DFT results

With DFT-r2SCAN, we obtain for a neutral Co monovacancy (V_Co) (site 1 of 3) in Fe₁₃Co₃ (space group #123) (32-atom supercell) a near-Fermi-level density of states (DOS, window half-width ≈ 0.4 eV) of 0.604 states/eV per atom, a spin polarization around the Fermi energy of -53.77 %, a total magnetization of the cell of 78.15 μ_B and a maximum site-projected spin moment of 2.922 μ_B.
Calculations on a neutral Zr monovacancy (V_Zr) in ZrTaSi (space group #129) (24-atom supercell) with r2SCAN+rVV10+SOC yield a near-Fermi-level density of states (DOS, window half-width ≈ 0.4 eV) of 0.546 states/eV per atom.
Calculations on a Cu atom occupying a Zn lattice site (Cu_Zn) (next to 2 Zn) in Sr₃Zn₃Ga (space group #2) (substituted fraction x = 1/12) with DFT-r2SCAN yield a near-Fermi-level density of states (DOS, window half-width ≈ 0.4 eV) of 0.623 states/eV per atom.
With LAK, we obtain for a neutral Pd-on-Mg antisite (site 1 of 3) in Mg2Pd3Sb (space group P-3m1) (36-atom cell) a near-Fermi-level density of states (DOS, window half-width ≈ 0.4 eV) of 0.354 states/eV per atom.